Formula; Case; Method; Remark; Result
Ge(111) with a monolayer of H (one on each outermost Ge atom); etch step (*Ge)GeBr3 → *GeBr + GeBr2(g) (GeBr2 leaving), 1.25 nm² cell; rev-vdW-DF2//r²SCAN+rVV10; r2SCAN+rVV10 missed its lab check on desorption; rxn energy (to sep. products) 0.82 eV
clean (110) surface of InP; "etch step *PH2 + *PH → *P + PH3(g) (PH3 forming from PH2 and a neighbouring PH; once the site has reacted with 3 HF), 1.47 nm² cell"; ωB97M-V//r²SCAN+rVV10; "not checked against measurements; other bonds change too; the initial surface may have a lower form; the reference surface relaxed to a lower form"; reaction energy with products at infinite separation, best site found 1.31 eV
splitting of chemisorbed CH3Cl into adsorbed CH3 and a chlorine adatom on Si-terminated Mo5Si3(110); -; rev-vdW-DF2; not checked against measurements; reaction energy relative to isolated adsorbed species, without coadsorbate interactions -1.92 eV
reaction Al(N(CH3)2)2(dmap)* → Al(N(CH3)2)(dmap)* + N(CH3)2* on Al-terminated NiAl(100); dmap: 1-dimethylamino-2-propoxide; rev-vdW-DF2; this method puts whole depositions too far uphill; reaction energy relative to isolated adsorbed species, without coadsorbate interactions -0.51 eV
the reaction RuCl(CO)3* → Ru(CO)3* + Cl* on Al/Ru-terminated RuAl(110); -; optB88-vdW//rev-vdW-DF2; this method puts whole depositions too far uphill; reaction energy relative to isolated adsorbed species, without coadsorbate interactions 0.14 eV
the reaction CH3CH2I* → C2H5* + I* on Ru(0001) precovered with 1.3 cod per nm²; 1.59 nm² cell, cod: 1,5-cyclooctadiene; r²SCAN+rVV10//rev-vdW-DF2; not checked against measurements; reaction energy relative to isolated adsorbed species, without coadsorbate interactions -1.78 eV
Al(CH3)F2(a) → AlF2(a) + CH3(a) at the Al-terminated Ni2Al3(10-11) surface; -; RPBE//rev-vdW-DF2; this method puts whole depositions too far uphill; reaction energy relative to isolated adsorbed species, without coadsorbate interactions 0.34 eV
the reaction SiH2I2* → SiH2I* + I* on Si-terminated tetragonal MoSi2(112) precovered with 2.4 (CH3)3CN per nm²; 1.65 nm² cell; RPBE//rev-vdW-DF2; not checked against measurements; reaction energy relative to isolated adsorbed species, without coadsorbate interactions 0.23 eV
CH2CH(CH2)O* + O* → CH2CH(CH)O* + OH* step on the (100) surface of Ir; -; optB88-vdW//rev-vdW-DF2; not checked against measurements; reaction energy relative to isolated adsorbed species, without coadsorbate interactions -0.03 eV
the reaction H2O* → OH* + H* on Rh(100); -; optB88-vdW//rev-vdW-DF2; not checked against measurements; reaction energy relative to isolated adsorbed species, without coadsorbate interactions -0.31 eV
H transfer from adsorbed N2H4 to adsorbed acac, giving Hacac* + NH2NH*, on Pt(111); Hacac: acetylacetone (enol), acac: acetylacetonate; RPBE//rev-vdW-DF2; not checked against measurements; reaction energy relative to isolated adsorbed species, without coadsorbate interactions 0.07 eV
the reaction CH3CHCH* → CH3CCH* + H* on Al-terminated D023-ZrAl3(110); -; rev-vdW-DF2; not checked against measurements; reaction energy relative to isolated adsorbed species, without coadsorbate interactions -0.08 eV
a-As2Se3; reaction As-As + H2 → As-H + H-As of one molecule with one As-As bond, lowest found in a search over such bonds; PBE0-D3(BJ) on r²SCAN+rVV10 geometries; "the same calculation in r2SCAN+rVV10 missed its lab check on reaction energies; a learned potential made the glass"; energy of reaction from the separated gas molecule and glass, negative when energetically favored 0.12 eV
COH* dissociation to CO* + H* on the HfN(100) surface exposing both Hf and N; -; RPBE//rev-vdW-DF2; not checked against measurements; reaction energy relative to isolated adsorbed species, without coadsorbate interactions -1.86 eV
reaction Hf(MeCp)2* + H* → Hf(MeCp)* + MeCpH* on Si-terminated HfSi(210) (axes b < c < a); MeCpH: 1-methylcyclopentadiene; rev-vdW-DF2; this method puts whole depositions too far uphill; reaction energy relative to isolated adsorbed species, without coadsorbate interactions 0.48 eV
β-Si3N4(0001) (NH2: 6.0 nm⁻², NH: 6.0 nm⁻²); "etch step (*N)SiF3 + Cl2(g) → *NCl + SiClF3(g) (Cl2 breaking the last Si-N back bond; once the site has reacted with 2 HF; the site also has a dative bond), 1.50 nm² cell"; HSE06-D3(BJ)//r²SCAN+rVV10; "not checked against measurements; other bonds change too; the reference surface relaxed to a lower form"; net energy change from isolated reactants to isolated products 0.09 eV
otherwise adsorbate-free Si(001)-(2×1); reaction CH3* + H* → CH4(g) (recombinative desorption) at facing atoms of two dimer rows (Si-CH3 and Ge-H), 2.36 nm² cell; r²SCAN+rVV10; "not checked against measurements; a bare dimer is flat rather than buckled in some state"; E(separated products) − E(initial state) 1.27 eV
reaction Si3H8* → SiH3SiH2SiH2* + H* on Si-terminated CoSi2(111) precovered with 2.7 Me-amd per nm²; 1.49 nm² cell, Me-amd: N,N'-dimethylacetamidinate; rev-vdW-DF2; "not checked against measurements; the layer rearranges into a lower form than its reference; the layer has a lower arrangement that the search missed"; reaction energy relative to isolated adsorbed species, without coadsorbate interactions -0.84 eV